Computed values

crystal & system & theory & remark & log10 of the uptake rate on Mo(110) over that on SiO2 (150 °C) \\
\hline
clean Mo(110) surface versus an a-SiO$_2$ surface with 4.1 OH groups per nm² & initial uptake of tricarbonyl(trimethylenemethane)ruthenium after the inhibitor acetylacetone (enol) (100 Pa; a full layer wherever it stays), p$_{precursor}$ = 10 Pa & transition-state theory on r2SCAN+rVV10 (no better than guessing on published processes) & this method missed its lab check on sticking probabilities; first steps on ideal surfaces, not a film's selectivity; one patch of a glass that a learned potential made; the reference surface relaxed to a lower form; the slab has a lower form; this approach missed its lab check on selectivity; uptake on Mo(110) may be too high & -25.6 \\